DFT results

PET-OMat-S (machine-learned potential) run on Nb1 O8 Si2 Y1 (space group I-4m2) (remark: without LO-TO splitting) finished: highest optical phonon frequency at Γ = 1018 cm-1
rVV10 run on CIN (space group R3m), at 3 GPa finished: computed band gap Eg = 3.7 eV
HSE run on TaS (tantalum monosulfide) (space group R-3m) finished: V/N = 15 Å³ per atom
HSE run on C1 Hf2 Sn1 (space group R-3m) finished: computed band gap Eg = 0.0 eV
BEEF-vdW run on Zr-Mo compound Zr2Mo (space group P-3m1) finished: formation energy = 0.1 eV atom⁻¹
HSE run on scandium gallium nitride (Sc5GaN6) (space group Pmmm), with the lattice vectors of Sc5InN6 finished: computed direct band gap = 1.396 eV
GGA-PBEsol run on C2 Si1 Ti1 (space group Cm) finished: V/N = 12 Å³ per atom
r²SCAN run on NiAs2 (nickel diarsenide) (space group Pnnm), with the lattice vectors of NiP2 finished: computed band gap Eg = 0.0 eV; vs measured: unstrained NiAs2 (β, rammelsbergite, marcasite type, Pnnm): band gap 0.05 eV (ceramic, approximate thermal gap from 400-500 K data, sintered sample, resistivity versus temperature)